ordered In₀.₆Ga₀.₄P₀.₄Sb₀.₆ (space group C2, #5), +1.6% biaxial strain in the (010) plane, other dimensions held by HISS => theoretical energy gap 1.08 eV
LaCo2PbSi (space group I4mm) by r2SCAN meta-GGA (remark: without LO-TO splitting) => top zone-centre optical mode 395 cm⁻¹
CoIrNb (space group P6₃/mmc, #194), +1.2% uniaxial strain along [11-20] by HSE06 hybrid DFT => theoretical energy gap 0.00 eV
Si₅CGe₄ (space group R3m, #160), -3% uniaxial strain along [0001], other dimensions held by DFT (PBEsol) => electronic density of states near the Fermi level (within about 0.2 eV) 0.098 states/eV per atom, E(ε) − E(0) 11.59 meV per atom, stress along the uniaxial loading direction (positive for tension) -6.623 GPa
K₄H₂ClBr (space group P2/m, #10) by PBEsol+D3 => atomic volume 27.3 Å^3/atom
ZnNa₂SiTe₄ (space group I4̄, #82) by PET-OMAD-S (machine-learned potential) => wavenumber of the lowest-lying optical phonon at the Brillouin zone centre (negative if imaginary) 25.39 cm⁻¹
ordered W₀.₃₇₅Mo₀.₆₂₅ (space group Fmmm, #69) by PET-MAD-S 1.6 (machine-learned potential) => atomic volume 15.9 Å^3/atom
ZrPt2Ag (space group P4/mmm) by mBEEF => atomic volume 16.8 Å^3/atom
ZnHf₂N (space group P6₃/mmc, #194), at 3 GPa by HSE06 hybrid DFT => wavenumber of the lowest-lying optical phonon at the Brillouin zone centre (negative if imaginary) 49.16 cm⁻¹
Si₁₀GeC (space group Cm, #8) by HSE06 hybrid DFT => excess enthalpy over a mechanical mixture of P3m1 Si₅C and P3m1 Si₅Ge -1.169 meV per atom
TaZrTiSe₆ (space group P3m1, #156), +1.5% biaxial strain in the (0001) plane by rVV10 => wavenumber of the lowest-lying optical phonon at the Brillouin zone centre (negative if imaginary) 21.39 cm⁻¹
ordered SrPdAuSi₁.₅Ge₀.₅ (space group C2, #5) by r2SCAN meta-GGA => ρ 8.004 g/cm^3, mean nearest-neighbour (NN) spacing 2.649 Å, a-axis lattice constant 6.219 Å, length of lattice vector b 10.03 Å, lattice parameter c 6.245 Å, angle between the a and c axes of the conventional cell 90.05 deg